DFT results

Crystal & Case & Functional & Remark & Result \\
\hline
breaking of the silicon-silicon bond in Si(SiH₃)₂(OH)-SiH₃ (a molecular model of silicon) by the F⁻ ion in water & associative attack at 1 molar etchant, with 6 more water molecules included explicitly & PBE0-D3(BJ)/SMD//B3LYP-D4 & this method missed its lab check; in ωB97M-V/SMD it lies below a neighboring minimum, so is no barrier from that side & Gibbs energy of the third transition state relative to the separated reactants (H transfer, 25 °C) 52.5 kJ/mol \\
cubic boron nitride & Ru on the B site (RuB), N_defect = 1e20 cm^-3, charge state +1, free-carrier scattering omitted & HSE06 (partly with r2SCAN force constants) + T-matrix and Boltzmann transport & the same calculation in r2SCAN missed its lab check on dopants that give free carriers; the defect's scattering is probably a little low; from a small supercell, whose images affect the defect strongly & lattice thermal conductivity at 300 K (free paths limited by boundaries to 20 nm) 59.1 W/(m K); lattice thermal conductivity at 300 K (free paths limited by boundaries to 100 nm) 150 W/(m K); lattice thermal conductivity at 300 K (free paths limited by boundaries to 1000 nm) 261 W/(m K) \\
planar-constrained hexagonal h-ZnO with 50% of the cations replaced by Mg & 0 GPa, Zn₂₄Mg₂₄O₄₈ quasirandom supercell, single configuration & PBEsol & not checked against measurements & energy relative to the wurtzite phase 18.9 meV per formula unit \\
clean Si(001)-(2×1) surface with Ge as the topmost atomic layer & reaction Sn (adatom) + Ge (top layer) → Sn (top layer) + Ge (adatom) (an adatom's exchange into the top layer), surface cell area 2.36 nm² & r2SCAN+rVV10 & not checked against measurements; a spin crossing wasn't calculated; its electronic state is in doubt & activation barrier 1.04 eV; reverse barrier (from an intermediate) 0.79 eV \\
Si(111) with one H on each top Si atom & etch step Cl2(g) → Cl (on a further Si) + Cl (on a further Si), with the surface's Si-Si and Si-Si and Si-H parted (the first reaction of Cl2 near the Si-Si back bond of (*Si)2SiCl2; once the site has reacted with 1 HCl), surface unit cell of 1.15 nm² & RPBE//r2SCAN+rVV10 & not checked against measurements & adsorption energy before reaction (negative if bound) 0.21 eV; reaction energy (from the separated reactants to the product) -0.25 eV \\
adsorbate-free Co(0001) & surface Co atom (bonded to 9 Co, and to S of the adsorbate; 0.1 Å above the adsorbate-free surface's top heavy atom; one of 2 alike) beside the adsorbed product of the step EtSH → SEt* + H* (EtSH dissociates at a bond to H), surface coverage 1.19 nm⁻² & r2SCAN ΔSCF on r2SCAN+rVV10 geometries & its lab check passed, but had no case like this; its calibration, in a metal, may not carry over; the product may have lower forms; about the mean of a spin-split line & core-level Co 2p3/2 binding energy (from the Fermi level, calibrated to one measured line) 778.31 eV \\
the gas-phase reaction Rh(MeCp)(C4H6) → Rh(C4H6) + MeCp & C4H6: butadiene & ωB97M(2)//PBE0-D3(BJ) & not checked against measurements; far from the other functionals & bond dissociation enthalpy at 298 K 472.8 kJ/mol \\
amorphous InGaZnO₄ quenched at 270 K/ps & O atom (neighbours Zn at 1.99 Å (which has 4 O), Zn at 2.03 Å (4 O), Ga at 2.09 Å (5 O), In at 2.19 Å (6 O); 3.19 Å from the defect) at an O vacancy holding two H (charge 0; as two H on metals; the missing O was bonded to 1 In, 1 Ga and 2 Zn; nearest metals Ga at 1.9 Å, Zn at 2.1 Å, Zn at 3.1 Å, In at 3.3 Å and In at 3.4 Å) & HSE06 on r2SCAN geometries & such values missed their lab check; a learned potential made the glass; includes a lasting rearrangement of the glass & quadrupole coupling C_Q of ¹⁷O -2.51 MHz; field-gradient asymmetry η 0.68 \\
Rh(CH3C(O)CHC(CH2)O)(C2H4)2 adsorbed on Rh(111) precovered with 15.9 Si per nm² & 1.57 nm² surface supercell & rev-vdW-DF2 & - & shortest bond from adsorbate Rh to surface Si 2.36 Å; shortest bond from adsorbate C to surface Si 1.94 Å; shortest bond from adsorbate O to surface Si 1.70 Å; longest Rh-C bond length within the adsorbate 2.29 Å; longest C-C bond length within the adsorbate 1.51 Å; Rh-O bond length within the adsorbate 2.23 Å \\
Br_Si in CsCl-type RuSi(110) (Ru/Si termination, site depth 2.1 Å) & - & BEEF-vdW on rescaled rev-vdW-DF2 geometries & the same calculation in rev-vdW-DF2 missed its lab check on pure metals & substitution energy (Br taken from gaseous HBr minus ½ H2, Si returned to solid Si) 5.02 eV; segregation energy (from the like site 4.2 Å deep, negative if this site is favored) -0.17 eV \\
atomic N adsorbed on bare W(110) & coverage 0.88 per nm² & vdW-DF2 & the same calculation in r2SCAN+rVV10 missed its lab check & adsorption energy (negative if bound) -6.60 eV; adsorption energy (against half a free N2 molecule) -1.48 eV \\
the reactant complex of the gas-phase abstraction MoF5 + H → MoF4 + HF & triplet & ωB97M-V//ωB97X-D3(BJ) & not checked against measurements & enthalpy at 298 K relative to the separated reactants 0.8 kJ/mol \\
H₂O/α-cristobalite SiO₂(101) with 4.9 Si–CH₃ nm⁻² & adsorbed without dissociation, 0.61/nm² & r2SCAN+rVV10 & - & deformation energy of the surface 0.04 eV; deformation energy of the adsorbate 0.01 eV; interaction energy of the deformed adsorbate and surface -0.45 eV; nonlocal dispersion term of the adsorption energy -0.12 eV; zero-point energy change on adsorption 0.09 eV; highest harmonic wavenumber of the adsorbate 3799 cm-1 \\
amorphous ZrO₂ film on amorphous Al₂O₃ & O atom (bonded to 2 Al at 1.75 to 2.05 Å and 1 Zr at 2.00 Å; 2.5 Å from the defect's centre; 0.5 Å into the amorphous Al2O3 from the interface) at an O vacancy (charge 0; 0.6 Å into the amorphous ZrO2 from the interface) in a stack & HSE06 ΔSCF & atoms' shifts narrowly missed their lab check; one small model of the interface; includes this model's interface dipole & core-level O 1s binding-energy shift (relative to the mean line inside the amorphous ZrO2 without the defect) 0.87 eV \\
polar tetragonal (P4mm) KNbO₃(001) slab between the (001) faces of two short-circuited iridium electrodes & 17 cation planes thick, ending in NbO2, fcc Ir strained to fit the film, abrupt single-domain model, planes counted from the interface that the polarization points away from & r2SCAN+rVV10 & not checked against measurements & density of states at the Fermi level in cation plane 7 0.0048 per eV per cation; density of states at the Fermi level in cation plane 8 0.00022 per eV per cation; density of states at the Fermi level in cation plane 9 0.024 per eV per cation; density of states at the Fermi level in cation plane 10 0.00093 per eV per cation; density of states at the Fermi level in cation plane 11 0.098 per eV per cation; density of states at the Fermi level in cation plane 12 0.0024 per eV per cation \\
aq. reaction forming GeFCl(OH)₂ plus Ge(OH)₄ from HCl plus Ge(OH)₃(OGeF(OH)₂) & 1 M in pure H2O, no dissociation, no explicit solvent waters & r2SCAN-D4/SMD//B3LYP-D4 & checked against only a few measurements & Gibbs energy of reaction at 25 °C -30.9 kJ/mol \\